First-principles data

According to PBE, BiCd$_{2}$O$_{6}$Ta (space group R-3) ((0001)-plane biaxial strain: -1%) has a calculated energy gap of 2.08 eV.

According to GW (G0W0 from PBEsol), HfO$_{8}$Ti$_{3}$ (space group C222) has a calculated energy gap of 3.90 eV.

At the GW (G0W0 from PBE) level, AlN$_{3}$Sc$_{2}$ (space group I4/mmm) shows a calculated energy gap of 1.37 eV.

According to PW91, Al$_{2}$C$_{4}$Ta$_{3}$Ti$_{3}$ (space group P-3m1) (+4.5% shear deformation between [1-100] and [0001]) has a calculated energy gap of 0.00 eV.

At the PBEsol level, LiNi2Sn (space group Fm-3m) shows a calculated energy gap of 0.00 eV.

At the r2SCAN level, HfNb6N7 (space group R-3m) shows a calculated energy gap of 0.00 eV.

According to HSEsol, Ag4PbP10 (space group R3m) (remark: doubtful: the step to a band edge, which was taken from another method's bands, may not hold here) has a calculated energy gap of 0.47 eV.

According to PBEsol, W3Mo2Si10 (space group Fmmm) (+2.4% shear strain between [100] and [001]) has a calculated energy gap of 0.00 eV.